Computed values

Q: What does SevenNet-l3i5 (machine-learned potential) give for MoZn3 in Pm-3m?
A: The bulk modulus B0 is 134 GPa.